First-principles data

[vdW-DF2] CdZn5S6 [R3m, No. 160]: average volume per atom = 22.6 Å³/atom